Computed values

Crystal  Space group  Case  Theory  Remark  Harmonic mean of the directional hole effective masses [m0]  Strain energy Es [meV atom⁻¹]  Mean in-plane stress σ∥ (positive = tensile) [GPa]
WMo3Se8  Pmm2  +1.5% biaxial strain in the (010) plane, other dimensions held  GFN1-xTB (tight binding)  doubtful: it relaxed to a cell whose proportions differ from the given one's by over 8%  0.937  4.334  2.327